DFT results

We ran PBE0-D3(BJ)/SMD//B3LYP-D4 on the aqueous cleavage of the Si-Br bond of Si(SiH3)3-Br (a cluster model of silicon after a halogen's etch) by HF (3 further explicit waters, etchant at 1 mol/L, associative path) (remark: this method missed its lab check) and found that its Gibbs free energy of association of the separated reactants into the reactant complex at 25 °C is 32.4 kJ mol⁻¹, its ΔG‡(TS1) relative to separated reactants (Si–F formation + 2 H transfers, 25 °C) is 36.6 kJ mol⁻¹, its relative Gibbs energy of the intermediate adduct (25 °C, separated reactants taken as zero) is 6.7 kJ mol⁻¹ and its ΔG of the product complex vs. separated reactants (25 °C) is -3.1 kJ mol⁻¹.
When the aqueous cleavage of the Si-O bond of SiF3-OSO2OH (a cluster model of SiO2 in sulfuric acid) by acid hydrolysis with H3O⁺ (plus 3 explicit H2O, etchant conc. 1 M, proceeding associatively) is calculated with LC-ωPBE-D3(BJ)/SMD//B3LYP-D4 (remark: this method missed its lab check; probably too high, as the hydronium must stay beside the bond), the Gibbs free energy of association of the separated reactants into the reactant complex at 25 °C is -6.0 kJ mol⁻¹, the Gibbs free energy change at 25 °C from the separated reactants to transition state 1 (Si-O bond-forming step) is 16.5 kJ mol⁻¹, the Gibbs free energy of the first intermediate (adduct) relative to the separated reactants at 25 °C is 11.5 kJ mol⁻¹, the Gibbs free energy of the second intermediate (adduct) relative to the separated reactants at 25 °C is -8.0 kJ mol⁻¹, the ΔG(separated reactants → TS3, 25 °C) for Si–O cleavage coupled with 2 H transfers is 13.8 kJ mol⁻¹ and the relative Gibbs energy of intermediate 3 (adduct, 25 °C, separated reactants = 0) is 6.0 kJ mol⁻¹.